DFT results

With LAK on r²SCAN geometries, we obtain for an In atom (bonded to 6 O; 3.97 Å from the defect) at an O vacancy with one H 2.3 Å away (charge -1; as H on metal; the missing O was bonded to 1 In, 1 Ga and 1 Zn; the metals nearest to the vacant site are Ga at 1.6 Å, In at 1.8 Å, Zn at 2.6 Å, Zn at 2.9 Å and Ga at 3.4 Å) in amorphous In-Ga-Zn oxide (In:Ga:Zn = 2:1:1) (remark: such values missed their lab check, which had only other elements; a learned potential made the glass; metals trap two of the electrons, and in HSE06 such forms are almost never as stable as charge +1) a quadrupole coupling C_Q of ¹¹⁵In of 248 MHz.
Calculations on an O atom (bonded to 2 In and 1 Zn at 1.91 to 2.07 Å) in amorphous In-Ga-Zn oxide (In:Ga:Zn = 1:2:1) (defect-free, quenched sample 6) with LAK on r²SCAN geometries (remark: such values missed their lab check; a learned potential made the glass) yield a quadrupole coupling C_Q of ¹⁷O of 3.68 MHz.
Calculations on the substitutional-interstitial Co-N pair (Co on the Cu site) in Cu (Fm-3m, cubic) (3.12 Å pair in a 108-site cell, 3 host atoms common to both first shells, N–Cu coordination number 6) with r²SCAN (remark: not checked against measurements; a lower filling of the d orbitals may be missing) yield a binding energy (positive if they attract) of -0.057 eV.
Calculations on a Si atom (bonded to 2 H and 2 N, and to N of the surface) of intact adsorbed SiH2(NEt2)2 on bare β-Si3N4 (0001) surface (at a coverage of 0.67/nm²) with HSE06 ΔSCF on r²SCAN+rVV10 geometries (remark: not checked against measurements; the surface is metastable, as it has a lower form; partly dissociated, with a bond stretched by over 18%; at best metastable, as a reacted form is lower) yield a core-level Si 2p3/2 binding-energy shift (relative to Si bonded to 2 H and 2 N in gaseous SiH2(NEt2)2) of 0.65 eV.
With PBEsol, we obtain for a free-standing (100) nanofilm (thickness 0.69 nm) of Ni (Fm-3m, cubic) (4-atomic-layer film with current flowing along [011] at 300 K) (remark: not checked against measurements) a ballistic conductance per width (Fermi level shifted by -0.2 eV) of 15.3 G₀/nm, a ballistic conductance per width (Fermi level shifted by -0.1 eV) of 16.5 G₀/nm, a ballistic conductance per width (Fermi level shifted by +0.1 eV) of 13.7 G₀/nm and a ballistic conductance per width (Fermi level shifted by +0.2 eV) of 13.0 G₀/nm.
Calculations on an O atom (bonded to 3 Al at 1.79 to 1.98 Å; 2.0 Å from the defect's centre; 2.5 Å into the amorphous Al2O3 from the interface) at an O vacancy (charge +2; 3.8 Å into the amorphous Al2O3 from the interface) in a stack of Al2O3 on (001) silicon with HSE06 ΔSCF (remark: atoms' shifts narrowly missed their lab check; one small model of the interface; includes a wider rearrangement of the stack; an unsure alignment) yield a core-level O 1s binding-energy shift (relative to the same atom without the defect) of 0.57 eV.
With HSE06, we obtain for an As_Si-Cl_C pair in 4H-SiC (Si on h and C on k, m = 0 μB at charge +2, m = 1 μB at charge +1, q = +1 in a metastable configuration) (remark: such barriers missed their lab check, and real ones can be far lower) a classical capture barrier from the configuration-coordinate curves (hole capture at charge +1) of 1.91 eV and a Marcus capture barrier (hole capture at charge +1) of 1.69 eV.
Calculations on the reaction O-Si(SiCl3)Cl2* + H2O → O-SiCl2(OH)* + SiHCl3 (co-reactant's ligand exchange; following O-H* + Si2Cl6 → O-Si(SiCl3)Cl2* + HCl; the grafted Si is bonded to one O of the surface; SiCl3 = trichlorosilyl) on α-cristobalite SiO2(101) with a single-silanol surface concentration of 4.9 × 10¹⁴ cm⁻² (cell area 1.63 nm²) with transition-state theory on HSE06-D3(BJ)//r²SCAN+rVV10 (remark: r2SCAN+rVV10 missed its lab check on barriers; a higher saddle may lie on the way; other bonds change too) yield a log10 of the rate of crossing the barrier in s⁻¹ (from the gas at 1 Torr, per free site, 100 °C) of -13.8, a log10 of the rate of crossing the barrier in s⁻¹ (from the gas at 1 Torr, per free site, 200 °C) of -10.6, a log10 of the rate of crossing the barrier in s⁻¹ (from the gas at 1 Torr, per free site, 300 °C) of -8.4, a log10 of the rate of crossing the barrier in s⁻¹ (from the gas at 1 Torr, per free site, 400 °C) of -6.9, a log10 of the rate constant of crossing the barrier in s⁻¹ (from the adsorbed state, 100 °C) of -11.5 and a log10 of the rate constant of crossing the barrier in s⁻¹ (from the adsorbed state, 200 °C) of -6.5.
With HSE06, we obtain for a B_Ga-F_i pair in wurtzite GaN (charge 0, spin 1/2, about Cs symmetry, nucleus: B with 1 F at 1.38 Å and 3 N at 1.62 to 1.63 Å, part of the defect, 3.38 Å from the atom with the most spin) (remark: in a test radical the isotropic part was over 25% off the all-electron value) a principal ¹¹B hyperfine value (smallest in size) of 5.87 MHz, a principal ¹¹B hyperfine value (middle in size) of 5.87 MHz, a principal ¹¹B hyperfine value (largest in size) of 13.6 MHz and a core-polarization part of the isotropic ¹¹B hyperfine coupling of -1.89 MHz.
With LAK on r²SCAN geometries, we obtain for an O atom (bonded to 4 Zn; to 1 In and 3 Zn without the defect; 3.93 Å from the defect) at an O vacancy holding one H (charge -1; as H on metal; the missing O was bonded to 2 In and 2 Zn; nearest metals Zn at 2.1 Å, In at 2.2 Å, In at 2.3 Å, Zn at 2.8 Å and Zn at 3.0 Å) in amorphous ternary oxide containing indium and zinc in a mole ratio of 1 to 3 (remark: such values missed their lab check; a learned potential made the glass; it may ionize in a larger cell; metals trap two of the electrons, and in HSE06 such forms are almost never as stable as charge +1) a quadrupole coupling C_Q of ¹⁷O of -2.44 MHz.
With ωB97X-D3(BJ), we obtain for the exchange reaction In(CH3)3(g) + BBr3(g) → In(CH3)2Br(g) + BBr2CH3(g) a In-C distance (reacting bond in the first reactant) of 2.15 Å, a In-C Mayer bond order (reacting bond in the first reactant) of 1.03, a Hirshfeld charge on the In in the first reactant of 0.60 e, a B-Br distance (reacting bond in the second reactant) of 1.89 Å, a B-Br Mayer bond order (reacting bond in the second reactant) of 1.38 and a Hirshfeld charge on the B in the second reactant of 0.09 e.
With PW6B95-D3(BJ)//ωB97X-D3(BJ), we obtain for the gas-phase conversion of IrCl(CO)3 to Ir(OOH)(CO)3 via protonolysis by H2O2 with release of HCl (remark: the same calculation in ωB97M-V missed its lab check on activation energies; the saddle lies below the separated products) an activation enthalpy at 298 K (from separated reactants, singlet path) of 57.9 kJ/mol.
Calculations on the gas-phase oxidative addition Ir(MeCp) + CH3CH2I → Ir(C2H5)(MeCp)I with ωB97X-D3(BJ) yield a C-I Mayer bond order (broken bond, in the product) of 0.00 and a Ir-I Mayer bond order (new bond in the product) of 0.79.
With r²SCAN on r²SCAN+rVV10 geometries, we obtain for an S atom (bonded to 6 F) of intact adsorbed SF6 on pristine monoclinic ZrO2(-111) (at a coverage of 0.75/nm²) a Bader charge of S (ground state) of 3.99 e.
With r²SCAN + a Boltzmann size-effect model, we obtain for HfAu3 (Pmmn, orthorhombic) (top-surface normal (110), J in the surface plane, J ⊥ [001], single crystal, p = 0, b > a setting) (remark: not checked against measurements; its bulk resistivity comes from a calculation that missed its lab check) a thin-film resistivity at 295 K (5 nm thick) of 27.5 μΩ cm, a thin-film resistivity at 295 K (10 nm thick) of 22.3 μΩ cm and a thin-film resistivity at 295 K (20 nm thick) of 19.6 μΩ cm.
With PBE0-D3(BJ) on r²SCAN+rVV10 geometries, we obtain for the reaction Si-N + HCl → Si-Cl + H-N of one molecule with one Si-N bond in hydrogenated amorphous silicon carbonitride (SiCN:H) with 21% H (modelled as Si46N32C26H28) (lowest found in a search over such bonds) (remark: the same calculation in r2SCAN+rVV10 missed its lab check on reaction energies; the glass is a bond-switching model; this glass's gap and easiest reactions may be those of defects) a reaction energy (from the free gas and the empty glass, negative if favourable) of -1.61 eV.
With LC-ωPBE-D3(BJ)/SMD//B3LYP-D4, we obtain for aqueous HCl-assisted H2O2 oxidation of the Ge-H bond of GeH(SiH3)2-H, a cluster model for SiGe (microsolvated by 3 additional waters, 1 M etchant with its components preassociated, oxidation in a single step) (remark: this method missed its lab check; the change with temperature is unreliable; B3LYP-D4 and ωB97M-V disagree, so the saddle may be misplaced; ωB97M-V's barriers for Ge and SiGe are far above those from measured etch rates) a log10 of the Eyring rate per bond in s⁻¹ (80 °C, 1 mol/L of preassociated etchant) of -10.6.
Calculations on a Si vacancy near the interface of pseudomorphic Si on Si0.75Ge0.25(001) (7.4 Å into the Si from interface 1, at a site bonded to 4 Si) with HSE06 (remark: one site in one model) yield a net spin moment (charge state 0) of 0.00 μB and a shortest distance across the vacancy, Si-Si (charge state 0) of 3.01 Å.
With r²SCAN, we obtain for an In atom (bonded to 5 O; 3.45 Å from the defect) at an O vacancy (charge +2; the missing O was bonded to 2 In and 1 Ga; nearest metals Ga at 2.1 Å, In at 2.4 Å, In at 2.4 Å, Zn at 2.9 Å and In at 3.5 Å) in amorphous 10:1:1 indium-gallium-zinc oxide (remark: such values missed their lab check, which had only other elements; a learned potential made the glass; the sign means little, as η is near 1) a quadrupole coupling C_Q of ¹¹⁵In of -163 MHz and a field-gradient asymmetry η of 0.99.
Calculations on the aqueous-phase oxidation of Si(OH)F2-CH3 at its Si-C bond by H2O2 with F⁻ anion (cluster model of a low-k organosilicate) (nonconcerted oxidation, 3 additional explicit H₂O, 1 M preformed etchant complex) with ωB97M-V/C-PCM//B3LYP-D4 (remark: this method missed its lab check) yield a Gibbs energy of the reactant complex relative to the separated reactants (25 °C) of 10.0 kJ/mol, a Gibbs energy of the first transition state relative to the separated reactants (Si-O forms and H transfer, 25 °C) of 32.1 kJ/mol, a Gibbs energy of the intermediate relative to the separated reactants (adduct, 25 °C) of 25.8 kJ/mol and a Gibbs energy of the product complex relative to the separated reactants (25 °C) of -341.0 kJ/mol.
With r²SCAN molecular dynamics, we obtain for the N primary knock-on atom (PKA) in Si2N2O (sinoite lattice with c < b < a, 3-fold Si-coordinated site, cell size 200 atoms, temperature 0 K, [-0.82 0.89 1] knock-on, 38° off the vector to a bonded neighbour, O atom 2.5 Å ahead with a lateral offset of 1.0 Å) (remark: this method missed its lab check in oxides; from the kinematics of one head-on collision with a free atom) a minimum H ion energy to give the threshold recoil (for any lasting damage) of 78.6 eV, a minimum He ion energy to give the threshold recoil (for any lasting damage) of 28.5 eV, a minimum B ion energy to give the threshold recoil (for any lasting damage) of 20.0 eV, a minimum F ion energy to give the threshold recoil (for any lasting damage) of 20.2 eV, a minimum Ar ion energy to give the threshold recoil (for any lasting damage) of 25.6 eV and a minimum As ion energy to give the threshold recoil (for any lasting damage) of 37.1 eV.
Calculations on diffusion of the pair of substitutional Cl and a vacancy on Si sites along the coherent interface of C54 TiSi2(001) with O-terminated α-quartz SiO2(0001) (1:1 commensurate surface cells, twist angle 0.1°, in-plane strains of -2.9% and -3.4% in SiO2, axes chosen so that a < b < c) with r²SCAN (remark: this method missed its lab check; an idealized interface) yield a migration barrier (along [110]) of 2.80 eV, a migration barrier (in the plane, perpendicular to [110]) of 2.80 eV, a migration barrier in the easiest direction minus the bulk's of 1.65 eV and a migration barrier in the easiest direction minus the bulk's, plus the segregation energy of -2.11 eV.
Calculations on a Ga_Hf-Ga_Hf pair in ordered Hf0.5Zr0.5O2 (Pc, monoclinic) (polar orthorhombic phase, Hf and Zr in alternate (001) planes, charge -1, spin 1/2, about C1 symmetry, nucleus: Zr with 7 O at 2.03 to 2.29 Å, 2.19 Å from the atom with the most spin) with r²SCAN on HSE06 geometries (remark: this charge is never the stable one) yield a net spin on the atom (in its Voronoi cell) of -0.009 electrons.
With LAK with a full core hole on r²SCAN geometries, we obtain for an O atom (neighbours Zn at 2.00 Å (which has 4 O), Zn at 2.02 Å (4 O), In at 2.20 Å (6 O), In at 2.50 Å (5 O)) in amorphous 5:1:6 indium-gallium-zinc oxide (quenched sample no. 6, free of defects, convolved with a 1 eV broadening function, energies calibrated on the observed peak of ZnO) (remark: not checked against measurements; a learned potential made the glass) a peak cross-section of the O K-edge absorption (1st of 2 peaks) of 1.07 Mb and a peak cross-section of the O K-edge absorption (2nd of 2 peaks) of 0.43 Mb.